First-principles data

| Crystal | Case | Functional | Remark | Result |
|---|---|---|---|---|
| a-InGaZnO4 cooled at a rate of 270 × 10¹² K/s | O atom (bonded to 2 In and 2 Zn; 3.23 Å from the defect) at an O vacancy holding two H (charge +2; as one H on metal and a hydroxyl; the missing O was bonded to 2 Ga and 1 Zn; nearest metals Ga at 1.8 Å, Zn at 1.9 Å, Ga at 2.4 Å, In at 2.8 Å and Zn at 3.6 Å) | r²SCAN | such values missed their lab check; a learned potential made the glass; includes a lasting rearrangement of the glass | ¹⁷O QCC (C_Q) -2.40 MHz; electric-field-gradient (EFG) asymmetry η 0.17 |
| adsorbate-free Ru(0001) | band of the B-F stretch of F bonded to B (one mode per cell) at the reacting site before the step F* + BF2* → BF3 (earlier: BF3 dissociates at its bond to F), A_cell = 1.0 nm² | r2SCAN+rVV10 | such values missed their lab check in r2SCAN+rVV10 | ν̃_harm 1230 1/cm |
| OH-terminated amorphous Ta2O5 (4.7 OH nm⁻²) | (2,4-dimethylpentadienyl)(ethylcyclopentadienyl)ruthenium adsorbed, slab cell with a surface area of 1.27 nm² | r2SCAN+rVV10 | one patch of a glass that a learned potential made; the slab has a lower form | difference in cell dipole moment, after minus before adsorption (positive if its positive end points outward) 0.19 e Å; zero-point energy correction to the adsorption energy 0.05 eV; harmonic ΔS of adsorption at 250 °C and 1 bar -208 J/(mol K) |
| amorphous SiO2 with a surface OH concentration of 4.1 per nm² | reaction O-H* + O-Hf(OH)3* → (O)2Hf(OH)2* + H2O (condensation; following O-H* + HfCl4 → O-HfCl3* + HCl and then O-HfCl3* + H2O → O-HfCl2(OH)* + HCl and then O-HfCl2(OH)* + H2O → O-HfCl(OH)2* + HCl and then O-HfCl(OH)2* + H2O → O-Hf(OH)3* + HCl; the grafted Hf is bonded to one O and one OH of the surface), lateral cell area of 1.45 nm² | r2SCAN+rVV10 | may be largely strain; one patch of a glass that a learned potential made | formed Hf-O bond length in the final state (FS) 2.00 angstrom |